Simulation summary

| crystal | system | method | remark | sphere-projected s population difference for the same atom (defective minus defect-free) |
|---|---|---|---|---|
| glassy InGaZnO4 | In atom (with a share of the trapped electrons; neighbours O at 2.17, 2.18, 2.22 and 2.25 Å; nearest metal In at 2.94 Å; 3.19 Å from the defect) at interstitial H (charge -1; as a hydroxyl; nearest metals Zn at 2.2 Å, Ga at 2.2 Å, Ga at 2.6 Å, Zn at 2.8 Å and In at 3.1 Å) | DFT (r2SCAN) | a learned potential made the glass; metals trap two of the electrons, and in HSE06 such forms are almost never as stable as charge +1; includes a lasting rearrangement of the glass | 0.08 |